Computed values

Formula  System  Theory  Remark  Result
In-Zn-O in the amorphous phase (In:Zn at. ratio 1:5)  O atom (bonded to 2 In and 2 Zn at 1.96 to 2.35 Å), pristine structure from quench run 6  r²SCAN  such values missed their lab check; a learned potential made the glass  quadrupole coupling C_Q of ¹⁷O -2.45 MHz; field-gradient asymmetry η 0.70
amorphous In-Ga-Zn oxide (In:Ga:Zn = 3:2:1)  O atom (bonded to 1 In and 2 Ga; 2.70 Å from the defect) at an O vacancy holding two H (charge +2; as one H on metal and a hydroxyl; the missing O was bonded to 2 In and 2 Ga; nearest metals Ga at 1.7 Å, In at 2.3 Å, In at 2.4 Å, Ga at 2.6 Å and In at 3.5 Å)  LAK on r²SCAN geometries  such values missed their lab check; a learned potential made the glass  quadrupole coupling C_Q of ¹⁷O 3.85 MHz
amorphous indium gallium zinc oxide with an atomic ratio of In:Ga:Zn = 1:1:4  O atom (bonded to 1 In, 1 Ga and 2 Zn; 3.26 Å from the defect) at an O vacancy (charge 0; the missing O was bonded to 4 Zn; nearest metals Zn at 1.6 Å, Zn at 1.7 Å, Zn at 1.8 Å, Zn at 1.8 Å and Ga at 3.5 Å)  HSE06 on r²SCAN geometries  such values missed their lab check; a learned potential made the glass; the sign means little, as η is near 1  quadrupole coupling C_Q of ¹⁷O -1.55 MHz
In-Ga-O in the amorphous phase (In:Ga at. ratio 2:1)  O atom (bonded to 2 In and 2 Ga; to 1 In and 2 Ga without the defect; 3.17 Å from the defect) at an O vacancy holding two H (charge +2; as one H on metal and a hydroxyl; the missing O was bonded to 2 In and 2 Ga; nearest metals Ga at 1.8 Å, Ga at 1.9 Å, In at 2.7 Å, In at 3.2 Å and Ga at 3.5 Å)  LAK on r²SCAN geometries  such values missed their lab check; a learned potential made the glass; includes a lasting rearrangement of the glass  quadrupole coupling C_Q of ¹⁷O 3.56 MHz
In-Zn-O in the amorphous phase (In:Zn at. ratio 1:3)  O atom (bonded to 1 In and 3 Zn at 1.91 to 2.32 Å), pristine structure from quench run 7  HSE06 on r²SCAN geometries  such values missed their lab check; a learned potential made the glass  quadrupole coupling C_Q of ¹⁷O -3.70 MHz
amorphous In-Zn oxide (In:Zn = 5:1)  O atom (bonded to 3 In and 1 Zn; 2.58 Å from the defect) at interstitial H (charge +1; as a hydroxyl; nearest metals In at 2.4 Å, In at 2.6 Å, Zn at 2.8 Å, In at 2.8 Å and In at 2.8 Å)  LAK on r²SCAN geometries  such values missed their lab check; a learned potential made the glass  quadrupole coupling C_Q of ¹⁷O 2.80 MHz
amorphous indium gallium zinc oxide with an atomic ratio of In:Ga:Zn = 2:1:3  O atom (bonded to 4 Zn; 2.43 Å from the defect) at an O vacancy holding two H (charge 0; as two H on metals; the missing O was bonded to 2 In and 2 Zn; nearest metals In at 2.2 Å, In at 2.2 Å, Zn at 2.4 Å, Zn at 3.1 Å and Zn at 3.1 Å)  LAK on r²SCAN geometries  such values missed their lab check; a learned potential made the glass  quadrupole coupling C_Q of ¹⁷O 2.71 MHz
amorphous In-Ga oxide (In:Ga = 3:1)  O atom (bonded to 3 In and 1 Ga; 2.80 Å from the defect) at an O vacancy (charge 0; the missing O was bonded to 3 In and 1 Ga; nearest metals In at 1.5 Å, In at 2.4 Å, Ga at 2.5 Å, In at 2.6 Å and In at 2.8 Å)  r²SCAN  such values missed their lab check; a learned potential made the glass; it may ionize in a larger cell; includes a lasting rearrangement of the glass; the sign means little, as η is near 1  quadrupole coupling C_Q of ¹⁷O -2.80 MHz; field-gradient asymmetry η 0.93
amorphous In-Ga-Zn oxide (In:Ga:Zn = 10:1:1)  O atom (bonded to 3 In and 1 Ga; 2.89 Å from the defect) at interstitial H (charge -1; as H on metal; nearest metals In at 1.8 Å, Zn at 2.7 Å, In at 2.9 Å, In at 3.3 Å and Ga at 3.3 Å)  HSE06 on r²SCAN geometries  such values missed their lab check; a learned potential made the glass; the structure isn't a minimum in HSE06; usually not the lowest form at this charge  quadrupole coupling C_Q of ¹⁷O -2.54 MHz
In-Zn-O in the amorphous phase (In:Zn at. ratio 2:1)  O atom (bonded to 4 In; 3.46 Å from the defect) (the lower in coupling of 2 such) at an O vacancy (charge 0; the missing O was bonded to 2 In and 1 Zn; nearest metals In at 1.5 Å, In at 1.9 Å, Zn at 2.1 Å, Zn at 3.6 Å and In at 3.6 Å)  LAK on r²SCAN geometries  such values missed their lab check; a learned potential made the glass; includes a lasting rearrangement of the glass  quadrupole coupling C_Q of ¹⁷O -2.64 MHz
amorphous indium gallium zinc oxide with an atomic ratio of In:Ga:Zn = 1:2:1  O atom (bonded to 1 In and 2 Ga; 2.57 Å from the defect) at interstitial H (charge -1; as H on metal; nearest metals Zn at 1.6 Å, Ga at 1.9 Å, Ga at 3.0 Å, Ga at 3.1 Å and Ga at 3.2 Å)  LAK on r²SCAN geometries  such values missed their lab check; a learned potential made the glass; usually not the lowest form at this charge  quadrupole coupling C_Q of ¹⁷O 5.95 MHz
amorphous indium gallium zinc oxide with an atomic ratio of In:Ga:Zn = 2:1:1  O atom (bonded to 3 In and 1 Ga; 3.00 Å from the defect) at an O vacancy holding one H (charge -1; as H on metal; the missing O was bonded to 1 In, 2 Ga and 1 Zn; nearest metals Ga at 1.6 Å, Ga at 1.6 Å, Zn at 2.1 Å, In at 2.1 Å and In at 3.7 Å)  HSE06 on r²SCAN geometries  such values missed their lab check; a learned potential made the glass; it may ionize in a larger cell; metals trap two of the electrons, and in HSE06 such forms are almost never as stable as charge +1  quadrupole coupling C_Q of ¹⁷O -1.54 MHz
amorphous indium gallium zinc oxide with an atomic ratio of In:Ga:Zn = 2:3:1  O atom (bonded to 1 In and 2 Ga; 3.78 Å from the defect) at interstitial H (charge -1; as H on metal; nearest metals Ga at 1.7 Å, In at 1.9 Å, Ga at 2.8 Å, Ga at 3.0 Å and Ga at 3.0 Å)  r²SCAN  such values missed their lab check; a learned potential made the glass; usually not the lowest form at this charge  quadrupole coupling C_Q of ¹⁷O 4.78 MHz; field-gradient asymmetry η 0.58
amorphous indium gallium zinc oxide with an atomic ratio of In:Ga:Zn = 2:1:2  O atom (bonded to 2 In and 2 Zn at 2.03 to 2.18 Å), pristine structure from quench run 5  HSE06 on r²SCAN geometries  such values missed their lab check; a learned potential made the glass  quadrupole coupling C_Q of ¹⁷O -3.25 MHz
Ga-Zn-O in the amorphous phase (Ga:Zn at. ratio 1:1)  O atom (bonded to 1 Ga and 3 Zn at 1.87 to 2.03 Å), pristine structure from quench run 5  HSE06 on r²SCAN geometries  such values missed their lab check; a learned potential made the glass  quadrupole coupling C_Q of ¹⁷O -1.26 MHz
In-Ga-O in the amorphous phase (In:Ga at. ratio 1:5)  O atom (bonded to 1 In and 3 Ga; to 1 In and 2 Ga without the defect; 2.65 Å from the defect) at an O vacancy holding one H (charge -1; as H on metal; the missing O was bonded to 4 Ga; nearest metals Ga at 1.4 Å, Ga at 1.8 Å, Ga at 2.3 Å, Ga at 2.5 Å and Ga at 3.3 Å)  LAK on r²SCAN geometries  such values missed their lab check; a learned potential made the glass; it may ionize in a larger cell; metals trap two of the electrons, and in HSE06 such forms are almost never as stable as charge +1  quadrupole coupling C_Q of ¹⁷O 2.96 MHz
InGaZnO4 (amorphous, low density, 5.24 g/cm³)  O atom (bonded to 1 In, 1 Ga and 1 Zn; 3.35 Å from the defect) at an O vacancy with one H 2.5 Å away (charge -1; as H on metal; the missing O was bonded to 2 In and 2 Zn; the metals nearest to the vacant site are In at 1.7 Å, Zn at 1.8 Å, In at 2.1 Å, Zn at 2.3 Å and Ga at 3.4 Å)  HSE06 on r²SCAN geometries  such values missed their lab check; a learned potential made the glass; it may ionize in a larger cell; metals trap two of the electrons, and in HSE06 such forms are almost never as stable as charge +1; the sign means little, as η is near 1  quadrupole coupling C_Q of ¹⁷O 3.34 MHz
Ga-Zn-O in the amorphous phase (Ga:Zn at. ratio 5:1)  O atom (bonded to 2 Ga and 1 Zn; 2.76 Å from the defect) at interstitial H (charge -1; as H on metal; nearest metals Zn at 1.6 Å, Ga at 1.8 Å, Ga at 2.7 Å, Ga at 2.8 Å and Ga at 2.8 Å)  r²SCAN  such values missed their lab check; a learned potential made the glass; usually not the lowest form at this charge  quadrupole coupling C_Q of ¹⁷O 4.18 MHz; field-gradient asymmetry η 0.63
amorphous indium gallium zinc oxide with an atomic ratio of In:Ga:Zn = 3:1:2  O atom (neighbours Ga at 2.00 Å (which has 4 O), Ga at 2.07 Å (5 O), Zn at 2.14 Å (4 O), In at 2.16 Å (5 O); 2.42 Å from the defect) at an O vacancy holding one H (charge +1; as H on metal; the missing O was bonded to 3 In and 1 Ga; nearest metals Ga at 1.9 Å, In at 2.2 Å, In at 2.3 Å, In at 2.7 Å and Zn at 3.0 Å)  r²SCAN  such values missed their lab check; a learned potential made the glass  quadrupole coupling C_Q of ¹⁷O 3.80 MHz; field-gradient asymmetry η 0.76
amorphous In-Ga oxide (In:Ga = 1:1)  O atom (bonded to 1 In and 2 Ga; 2.96 Å from the defect) at an O vacancy holding one H (charge +1; as H on metal; the missing O was bonded to 1 In and 2 Ga; nearest metals Ga at 1.9 Å, In at 2.3 Å, Ga at 2.8 Å, In at 3.5 Å and In at 3.6 Å)  HSE06 on r²SCAN geometries  such values missed their lab check; a learned potential made the glass  quadrupole coupling C_Q of ¹⁷O 3.78 MHz
In-Ga-O in the amorphous phase (In:Ga at. ratio 1:2)  O atom (bonded to 2 In and 1 Ga; to 3 In and 1 Ga without the defect; 2.07 Å from the defect) at an O vacancy (charge +2; the missing O was bonded to 2 In and 2 Ga; nearest metals Ga at 2.3 Å, In at 2.4 Å, Ga at 2.4 Å, In at 2.4 Å and Ga at 3.3 Å)  r²SCAN  such values missed their lab check; a learned potential made the glass  quadrupole coupling C_Q of ¹⁷O 3.99 MHz; field-gradient asymmetry η 0.64
In-Zn-O in the amorphous phase (In:Zn at. ratio 1:1)  O atom (bonded to 3 In and 1 Zn at 1.97 to 2.32 Å), pristine structure from quench run 6  HSE06 on r²SCAN geometries  such values missed their lab check; a learned potential made the glass  quadrupole coupling C_Q of ¹⁷O 2.56 MHz
amorphous In2O3  O atom (of a hydroxyl; neighbours In at 2.19 Å (which has 6 O), In at 2.27 Å (6 O), In at 2.29 Å (5 O); H at 0.973 Å; 0.97 Å from the defect) at interstitial H (charge -1; as a hydroxyl; nearest metals In at 2.6 Å, In at 2.7 Å, In at 2.7 Å, In at 2.9 Å and In at 3.5 Å)  LAK on r²SCAN geometries  such values missed their lab check; a learned potential made the glass; it may ionize in a larger cell; metals trap two of the electrons, and in HSE06 such forms are almost never as stable as charge +1; includes a lasting rearrangement of the glass  quadrupole coupling C_Q of ¹⁷O -5.98 MHz; field-gradient asymmetry η 0.17
amorphous Ga-Zn oxide (Ga:Zn = 1:5)  O atom (neighbours Zn at 1.87 Å (which has 3 O), Zn at 1.89 Å (4 O), Zn at 1.89 Å (4 O), Zn at 2.20 Å (5 O); 3.66 Å from the defect) at an O vacancy (charge +2; the missing O was bonded to 4 Zn; nearest metals Zn at 2.3 Å, Zn at 2.4 Å, Zn at 2.6 Å, Zn at 3.3 Å and Zn at 3.4 Å)  LAK on r²SCAN geometries  such values missed their lab check; a learned potential made the glass  quadrupole coupling C_Q of ¹⁷O 3.22 MHz; field-gradient asymmetry η 0.28
Ga-Zn-O in the amorphous phase (Ga:Zn at. ratio 1:2)  O atom (bonded to 2 Ga and 2 Zn; 3.26 Å from the defect) at interstitial H (charge -1; as a hydroxyl; nearest metals Ga at 2.4 Å, Ga at 2.6 Å, Zn at 2.6 Å, Zn at 2.8 Å and Zn at 3.0 Å)  LAK on r²SCAN geometries  such values missed their lab check; a learned potential made the glass; metals trap two of the electrons, and in HSE06 such forms are almost never as stable as charge +1; the sign means little, as η is near 1  quadrupole coupling C_Q of ¹⁷O -1.34 MHz
amorphous indium gallium zinc oxide with an atomic ratio of In:Ga:Zn = 1:3:6  O atom (bonded to 3 Ga; 3.63 Å from the defect) at an O vacancy holding one H (charge -1; as H on metal; the missing O was bonded to 1 In, 1 Ga and 2 Zn; nearest metals Zn at 1.6 Å, Zn at 1.8 Å, Ga at 2.2 Å, In at 2.3 Å and Zn at 2.6 Å)  HSE06 on r²SCAN geometries  such values missed their lab check; a learned potential made the glass; it may ionize in a larger cell; metals trap two of the electrons, and in HSE06 such forms are almost never as stable as charge +1  quadrupole coupling C_Q of ¹⁷O 4.88 MHz
Ga-Zn-O in the amorphous phase (Ga:Zn at. ratio 2:1)  O atom (bonded to 2 Ga and 1 Zn; to 3 Ga without the defect; 2.61 Å from the defect) at an O vacancy with one H 2.5 Å away (charge -1; as H on metal; the missing O was bonded to 2 Ga and 2 Zn; the metals nearest to the vacant site are Zn at 1.6 Å, Ga at 2.1 Å, Ga at 2.2 Å, Zn at 2.4 Å and Ga at 3.6 Å)  r²SCAN  such values missed their lab check; a learned potential made the glass; metals trap two of the electrons  quadrupole coupling C_Q of ¹⁷O -4.95 MHz; field-gradient asymmetry η 0.67
amorphous indium gallium zinc oxide with an atomic ratio of In:Ga:Zn = 5:1:3  O atom (bonded to 3 In; 3.47 Å from the defect) at an O vacancy holding one H (charge -1; as H on metal; the missing O was bonded to 3 In and 1 Zn; nearest metals In at 1.6 Å, In at 2.0 Å, Zn at 2.1 Å, In at 2.7 Å and In at 3.4 Å)  r²SCAN  such values missed their lab check; a learned potential made the glass; it may ionize in a larger cell; metals trap two of the electrons, and in HSE06 such forms are almost never as stable as charge +1  quadrupole coupling C_Q of ¹⁷O 4.88 MHz; field-gradient asymmetry η 0.48
amorphous indium gallium zinc oxide with an atomic ratio of In:Ga:Zn = 5:1:6  O atom (bonded to 2 In and 2 Zn; to 3 In and 1 Zn without the defect; 3.18 Å from the defect) at an O vacancy holding one H (charge -1; as H on metal; the missing O was bonded to 4 Zn; nearest metals Zn at 1.8 Å, Zn at 1.9 Å, Zn at 2.1 Å, Zn at 2.1 Å and Ga at 3.5 Å)  r²SCAN  such values missed their lab check; a learned potential made the glass; it may ionize in a larger cell; metals trap two of the electrons, and in HSE06 such forms are almost never as stable as charge +1  quadrupole coupling C_Q of ¹⁷O -2.54 MHz; field-gradient asymmetry η 0.12
amorphous In-Ga-Zn oxide (In:Ga:Zn = 4:1:1)  O atom (bonded to 1 In, 1 Ga and 2 Zn; 3.20 Å from the defect) at an O vacancy holding one H (charge -1; as H on metal; the missing O was bonded to 2 In, 1 Ga and 1 Zn; nearest metals Zn at 2.0 Å, In at 2.2 Å, In at 2.3 Å, Ga at 2.5 Å and Ga at 3.3 Å)  LAK on r²SCAN geometries  such values missed their lab check; a learned potential made the glass; it may ionize in a larger cell; metals trap two of the electrons, and in HSE06 such forms are almost never as stable as charge +1; the sign means little, as η is near 1  quadrupole coupling C_Q of ¹⁷O -2.29 MHz
amorphous indium gallium zinc oxide with an atomic ratio of In:Ga:Zn = 1:3:2  O atom (bonded to 1 In, 2 Ga and 1 Zn at 1.98 to 2.14 Å), pristine structure from quench run 6  r²SCAN  such values missed their lab check; a learned potential made the glass  quadrupole coupling C_Q of ¹⁷O -1.16 MHz; field-gradient asymmetry η 0.77
amorphous indium gallium zinc oxide with an atomic ratio of In:Ga:Zn = 3:1:1  O atom (bonded to 1 In and 2 Ga at 1.84 to 2.22 Å), pristine structure from quench run 8  HSE06 on r²SCAN geometries  such values missed their lab check; a learned potential made the glass  quadrupole coupling C_Q of ¹⁷O 4.74 MHz